According to rev-vdW-DF2, the reaction MoCp(CO)2(NO)* → Mo(CO)2(NO)* + (Cp)* on Mo(321) precovered with 10.8 NH per nm² (1.67 nm² cell) (remark: this method missed its lab check on clean surfaces' barriers; the barrier may be far too high, as the path may not begin at the reactant's lowest pose; only an estimate, as no saddle converged; it binds differently on the clean surface; the clean surface's value is doubtful) has a ΔE_TS relative to the clean surface (gas-phase reference for both) of 5.34 eV.